LDA+SOC run on Nb1 Ni7 (Fm3̄m, no. 225) finished: magnetization M = 0.0 Bohr magnetons per atom
MEAM (force field) run on Co8 Ti1 (I4/mmm, no. 139) finished: bulk elastic modulus = 194 GPa
PBEsol+DMFT run on YHfCoGe2 (I-4m2) finished: highest long-lived on-site d-electron moment in the paramagnetic (PM) phase = 0.350 μB, max. instantaneous d moment = 1.501 μB, quasiparticle mass renormalization = 1.345
r2SCAN run on Ba8 Ge1 P8 Sn3 (P1, no. 1), (001) biaxial strain, ε = -2.4% finished: first-shell P bond distance (max.) = 2.483 angstrom, lattice strain Δd/d0 of the (001) planes = 1.750 %
evGW@r²SCAN run on Cl1 H1 Ni1 O1 (Cm, no. 8), parallel magnetic moments finished: calculated band gap Eg = 6.1 eV
r2SCAN run on Na2TeF6 (P-31c) finished: crystal density = 3.617 g/cm^3, ⟨dNN⟩ = 2.132 angstrom, lattice parameter along the a axis = 5.753 angstrom, length of lattice vector c = 9.211 angstrom
r²SCANh run on Rb1 Rh1 S2 (R3̄m, no. 166) finished: mean atomic volume = 21 Å³ per atom
MS-PBEl run on Al4 Co1 Ta2 (Cm, no. 8) (remark: doubtful: it includes the strain energy of another functional's geometry) finished: formation energy = -0.2 eV per atom
PBEsol run on Al5 Pt1 Ti4 (P4/m, no. 83), under uniaxial strain of +2.4% in the [001] direction finished: mean atomic volume = 16 Å³ per atom
HSE06 run on Ni1 Pt3 (P4/mmm, no. 123) finished: density of electronic states g(E) within roughly 0.2 eV on either side of the Fermi level = 0.466 states/eV per atom, spin polarization near EF = -33.40 %, highest spin magnetic moment among all atomic sites = 1.251 μB
r2SCAN run on gamma-TeO2 (P212121), -1% uniaxial strain along [001] finished: energy at which optical absorption first reaches 10 per micrometre = 3.859 eV, reflectance (589 nm) = 15.45 %, n(589 nm) = 2.295, optical extinction coefficient at a wavelength of 589 nm = 0.000, n(193 nm) = 2.232, optical extinction coefficient at a wavelength of 193 nm = 1.327 [measured: unstrained TeO2 (P41212): refractive index 2.27 (at 633 nm)]
PET-OMat-S (machine-learned potential) run on Ca1 Ga6 Ni2 Pd2 (Amm2, no. 38) finished: mean atomic volume = 16 Å³ per atom